Calculated properties

| crystal | case | functional | remark | O 1s core-level shift (CLS) referenced to the same atom in the defect-free cell [eV] |
|---|---|---|---|---|
| amorphous Al₂O₃/amorphous InGaZn₄O₇ heterostructure | O atom (bonded to 3 Al at 1.72 to 1.88 Å and 1 Zn at 2.08 Å; 2.4 Å from the defect's centre; 2.0 Å into the amorphous Al2O3 from the interface) at an O vacancy (charge +2; 0.1 Å into the amorphous Al2O3 from the interface) in a stack | HSE06 ΔSCF | atoms' shifts narrowly missed their lab check; one small model of the interface; includes a wider rearrangement of the stack | 0.39 |